{"compound": "uncovered (110) face of molybdenum", "system": "Mo atom (bonded to 10 C, and to 3 Mo of the surface) of intact adsorbed Mo(C6H6)2, areal coverage of 0.89 per square nanometer", "method": "r²SCAN ΔSCF on r²SCAN+rVV10 geometries", "remark": "its lab check passed, but had no case like this; partly dissociated, with a bond stretched by over 18%; at best metastable, as a reacted form is lower; less sure for a transition metal in a compound", "EB(Mo 3d5/2) (EF = 0, calibrated to one experimental line) [eV]": 227.98, "XPS chemical shift of Mo 3d5/2 from the substrate component [eV]": 0.09, "Mo 3d5/2 CLS in the initial-state approximation, relative to the substrate peak [eV]": 0.08, "final-state term of ΔEB(Mo 3d5/2) relative to the substrate peak [eV]": 0.01}